Computed values

PBEsol (partly with r²SCAN force constants) + T-matrix and Boltzmann transport run on 4H-SiC (space group P63mc), lithium dopant on a silicon site, 4H polytype, quasi-cubic Si site, charge q = 0, spin moment 3 μB, defect density 1 × 10²⁰ cm⁻³ (remark: the same calculation in r2SCAN missed its lab check; leaves out scattering by the defect's spin or reorientation; the change in the bonds probably reaches beyond the atoms calculated; from a small supercell, whose images affect the defect strongly) finished: average phonon-defect scattering rate at 2 THz = 0.78 ns⁻¹, average phonon-defect scattering rate at 3 THz = 4.1 ns⁻¹, average phonon-defect scattering rate at 4 THz = 15 ns⁻¹, average phonon-defect scattering rate at 6 THz = 160 ns⁻¹, average phonon-defect scattering rate at 8 THz = 160 ns⁻¹, average phonon-defect scattering rate at 12 THz = 120 ns⁻¹